Calculated properties

TiGeO₄ (I4₁/a); DFT-PBEsol; energy of formation -2.34 eV/atom
Hf₅Ru₄Co (P4/mmm); BEEF-vdW (remark: doubtful: it includes the strain energy of another functional's geometry); energy of formation -0.72 eV/atom